First-principles data

Calculations on the reaction O-Mn(EtCp)* + H2O + H2O → O-Mn(OH)* + EtCpH + H2O (co-reactant's ligand exchange; following O-H* + Mn(EtCp)2 → O-Mn(EtCp)* + EtCpH; the grafted Mn is bonded to one O and one OH of the surface) on α-cristobalite SiO2(101) with 4.9 single silanols per nm² (1.63 nm² cell) with r2SCAN+rVV10 yield a Bader charge of the reacting Mn atom at the transition state of 1.46 e.